Simulation summary

Q: What does OFR2 give for MgZn2S3 (Imm2, orthorhombic) (remark: doubtful: it includes the strain energy of another functional's geometry)?
A: The formation energy from the elements is -1.10 eV atom⁻¹.

Q: What does DFT (r2SCAN) give for Cu7In6 (R-3m, rhombohedral)?
A: The formation energy from the elements is 0.04 eV atom⁻¹.

Q: What does OFR2 give for BaSn2Te3 (P-3m1, trigonal) (remark: doubtful: it includes the strain energy of another functional's geometry)?
A: The formation energy from the elements is -0.78 eV atom⁻¹.

Q: What does DFT (PBEsol) give for HfTiMo2N2 (Imma, orthorhombic)?
A: The formation energy from the elements is -1.20 eV atom⁻¹.

Task: estimate the DFT (r2SCAN) result for Cu2SnS2Se (Cmc21, orthorhombic).
Answer: formation energy from the elements -0.40 eV atom⁻¹

Q: What does r2SCAN+rVV10 give for LSO (P21/c, monoclinic)?
A: The formation energy from the elements is -3.67 eV atom⁻¹.

Q: What does MACE-MPA-0 (machine-learned potential) give for K5LiSb2 (R-3m, rhombohedral)?
A: The formation energy from the elements is -0.42 eV atom⁻¹.

Task: estimate the r2SCAN+D3(BJ) result for a two-dimensional (2D) nanosheet of MgV2Cl6 (C2/m, monoclinic) (1 layer) (remark: not the ground state).
Answer: formation energy from the elements -1.83 eV atom⁻¹

Task: estimate the DFT (PBEsol) result for ScAsTe (Pnma, orthorhombic).
Answer: formation energy from the elements -1.05 eV atom⁻¹

Q: What does hybrid DFT (HSE06) give for Nb2Mo (I4/mmm, tetragonal) (remark: doubtful: it includes the strain energy of another functional's geometry)?
A: The formation energy from the elements is -0.11 eV atom⁻¹.

Task: estimate the hybrid DFT (HSE06) result for K2PbW2O8 (R-3m, rhombohedral).
Answer: formation energy from the elements -2.05 eV atom⁻¹

Task: estimate the hybrid DFT (HSE06) result for Hf3Zr2ScCoBi2 (Ama2).
Answer: formation energy from the elements -0.33 eV atom⁻¹

Task: estimate the hybrid DFT (HSE06) result for Ba2PbZr3O9 (C2, monoclinic).
Answer: formation energy from the elements -3.18 eV atom⁻¹

Q: What does DFT (PBEsol) give for RbKMg2BiSb (Imm2, orthorhombic)?
A: The formation energy from the elements is -0.54 eV atom⁻¹.

Task: estimate the DFT (r2SCAN) result for HfTiW2O8 (Cm, monoclinic).
Answer: formation energy from the elements -2.63 eV atom⁻¹

Task: estimate the DFT (PBEsol) result for HfCr3Zn2N2 (Cm, monoclinic).
Answer: formation energy from the elements -0.45 eV atom⁻¹